First-principles data

At the r2SCAN level, Zr2CuAs (Amm2) shows a real dielectric function ε1(633 nm) of 9.1 and an imaginary part of the dielectric function at 633 nm of 15.